Simulation summary

Ga$_2$O$_3$ in the amorphous phase, O atom (of a hydroxyl; neighbours Ga at 1.85 Å (which has 4 O), Ga at 2.10 Å (5 O); H at 0.978 Å; 0.98 Å from the defect) at interstitial H (charge -1; as a hydroxyl; nearest metals Ga at 2.4 Å, Ga at 2.6 Å, Ga at 2.7 Å, Ga at 2.8 Å and Ga at 2.9 Å) by HSE06 on r2SCAN geometries (remark: such values missed their lab check; a learned potential made the glass; metals trap two of the electrons, and in HSE06 such forms are almost never as stable as charge +1; includes a lasting rearrangement of the glass; the sign means little, as η is near 1) → C_Q (e²qQ/h) of ¹⁷O -5.53 MHz, η$_Q$ 0.93
amorphous In-Zn-O with In:Zn = 1:2, O atom (bonded to 2 In and 2 Zn; 2.95 Å from the defect) at an O vacancy holding one H (charge +1; as H on metal; the missing O was bonded to 3 In and 1 Zn; nearest metals Zn at 2.1 Å, In at 2.1 Å, In at 2.6 Å, In at 3.1 Å and In at 3.2 Å) by DFT-r2SCAN (remark: such values missed their lab check; a learned potential made the glass) → C_Q (e²qQ/h) of ¹⁷O 2.76 MHz, η$_Q$ 0.84
amorphous mixed oxide of indium, gallium and zinc in the atomic proportions 5:1:6, O atom (bonded to 2 In and 2 Zn; 3.15 Å from the defect) at interstitial H (charge -1; as a hydroxyl; nearest metals Zn at 2.1 Å, In at 2.4 Å, Zn at 2.5 Å, Zn at 2.6 Å and Zn at 2.9 Å) by HSE06 on r2SCAN geometries (remark: such values missed their lab check; a learned potential made the glass; the structure isn't a minimum in HSE06; it may ionize in a larger cell; metals trap two of the electrons, and in HSE06 such forms are almost never as stable as charge +1; includes a lasting rearrangement of the glass) → C_Q (e²qQ/h) of ¹⁷O -2.63 MHz
amorphous InGaZnO4 of low density (4.75 g/cm³), O atom (bonded to 1 In, 1 Ga and 2 Zn; 3.96 Å from the defect) at interstitial H (charge -1; as a hydroxyl; nearest metals Ga at 2.5 Å, Zn at 2.7 Å, In at 2.8 Å, In at 3.1 Å and In at 3.1 Å) by DFT-r2SCAN (remark: such values missed their lab check; a learned potential made the glass; metals trap two of the electrons, and in HSE06 such forms are almost never as stable as charge +1; includes a lasting rearrangement of the glass) → C_Q (e²qQ/h) of ¹⁷O 3.36 MHz, η$_Q$ 0.88